crystal, symmetry, system, method, remark, result, lab value
Bi1 O4 Ta1, Pnc2, -, DFT (r2SCAN), -, average high-frequency dielectric constant 5.482; mean long-wavelength refractive index 2.341, -
As1 O6 Sn1 Ta1, P312, -, HISS, -, lowest Γ-point phonon frequency excluding acoustic modes (imaginary reported as negative) -234.6 cm^-1, -
TeO2, Pmc21, -, HSE06+D3(BJ), -, theoretical band gap 4.64 eV, "TeO2 (α, P41212): optical gap = 3.75 eV"
SrPt2ZnCd, I-4m2, on the lattice of SrPt2ZnIn, DFT-PBEsol, -, bulk resistivity at room temperature 13.8 μΩ-cm, -
C1 In1 O1 Y1, R-3m, -, DFT-PBEsol, -, cell volume per atom 15.3 Å³ per atom, -
orthorhombic Sb2Se3, Pnma, +1% [001] uniaxial strain, HSE06+D3, -, longest Sb bond length in the first coordination shell 2.965 Å; mean strain normal to the load axis -0.327 %, -
Ba1 Ge1 Mg1 Se4, P4/nbm, -, hybrid DFT (HSE06), -, theoretical band gap 2.68 eV, -
Bi2 O6 Pd1 Sr1, R3, -, SevenNet-l3i5 (machine-learned potential), without LO-TO splitting, ω_max(Γ) 487 cm^-1, -